Calculated properties

Formula, Case, Functional, Remark, Result
"V_O with SH added, near the amorphous SiO2/amorphous InGaZnO4 interface", 1.3 Å from interface 1 on the amorphous InGaZnO4 side, r²SCAN, one site in one model; a lower structure may be missing; the passivant doesn't stay bonded at the defect; includes a wider rearrangement of the stack; an unsure charge correction; not checked against measurements, "BE w.r.t. free SH radical (EF at amorphous InGaZnO4 VB maximum, positive = bound) 5.00 eV; binding energy of SH relative to the free radical (Fermi energy at the centre of the band gap of amorphous InGaZnO4, positive if favourable) 2.74 eV"
Ga dangling bond (backed by three N) with added SH near the interface of Al2SiO5 on GaN(0001), "0.8 Å from the Al2SiO5/Ga-face GaN(0001) interface (interface 1), on the GaN side", HISS, "one site in one model; the site was built around H, so may be tight; a lower structure may be missing; the passivant also bonds to other atoms; includes a wider rearrangement of the stack; its depth differs with its charge; not checked against measurements", "SH removal energy to a free SH radical with EF at the GaN valence-band maximum 2.31 eV; SH-radical binding energy, positive if bound, Fermi level at the gap center of GaN 0.29 eV"